Calculated properties

We ran r²SCAN on an O atom (bonded to 2 Ga and 1 Zn; 3.55 Å from the defect) at an O vacancy holding two H (charge 0; as two H on metals; the missing O was bonded to 2 In and 2 Zn; nearest metals Zn at 1.8 Å, Zn at 2.0 Å, In at 2.2 Å, Ga at 3.4 Å and Ga at 3.5 Å) in amorphous InGaZnO4 (cooled at 270 K/ps) (remark: such values missed their lab check; a learned potential made the glass; includes a lasting rearrangement of the glass) and found that its electric quadrupole coupling constant C_Q of the O-17 nucleus is 5.97 MHz and its asymmetry parameter η of the electric field gradient tensor is 0.71.
We ran HSE06 on r2SCAN geometries on an O atom (bonded to 1 In and 2 Ga; 3.13 Å from the defect) at an O vacancy (charge 0; the missing O was bonded to 1 In and 2 Ga; nearest metals Ga at 1.4 Å, Ga at 2.0 Å, In at 2.1 Å, Ga at 3.4 Å and Ga at 3.4 Å) in amorphous ternary oxide containing indium and gallium in a mole ratio of 1 to 2 (remark: such values missed their lab check; a learned potential made the glass) and found that its electric quadrupole coupling constant C_Q of the O-17 nucleus is 6.05 MHz.